First-principles data

BiRu2O6 (P-31m, #162) by r2SCAN meta-GGA -> net magnetic moment μ 0.00 Bohr magnetons per atom
ScRu6Ge6 (P6/mmm, #191) by r2SCAN meta-GGA -> net magnetic moment μ 0.00 Bohr magnetons per atom
NpF5 (I4/m, #87) by r2SCAN+rVV10 -> net magnetic moment μ 0.00 Bohr magnetons per atom
Ti4Fe2Si5 (Ibam) by r2SCAN meta-GGA -> net magnetic moment μ 0.00 Bohr magnetons per atom
NiFeCl6 (C2/m) by r2SCAN+U+rVV10 -> net magnetic moment μ 0.25 Bohr magnetons per atom
Tl2PbCuCl6 (I4mm, #107) by r2SCAN+rVV10 -> net magnetic moment μ 0.00 Bohr magnetons per atom
Hf3Co8Ni (R3m, #160) by r2SCAN meta-GGA -> net magnetic moment μ 0.88 Bohr magnetons per atom
SrMnO3 (Pm-3m) by r2SCAN+U -> net magnetic moment μ 0.00 Bohr magnetons per atom
barbosalite (Fe3(PO4)2(OH)2) by r2SCAN+U -> net magnetic moment μ 0.00 Bohr magnetons per atom
UPb (I41/amd, #141) by r2SCAN meta-GGA -> net magnetic moment μ 0.00 Bohr magnetons per atom
Hg2PaCl5 (I4/mmm, #139) by r2SCAN+rVV10 -> net magnetic moment μ 0.07 Bohr magnetons per atom
TaMnAl2 (P4mm, #99) by r2SCAN meta-GGA -> net magnetic moment μ 0.00 Bohr magnetons per atom
Ca2CuTeO6 (P21/c, #14) by r2SCAN+U -> net magnetic moment μ 0.00 Bohr magnetons per atom
Ce2UNpN4 (P2/m, #10) by r2SCAN meta-GGA -> net magnetic moment μ 0.00 Bohr magnetons per atom
MnBr2·2H2O (C2/m) by r2SCAN+U+rVV10 -> net magnetic moment μ 0.00 Bohr magnetons per atom
CsTlPaCl6 (P-31c) by r2SCAN+rVV10 -> net magnetic moment μ 0.11 Bohr magnetons per atom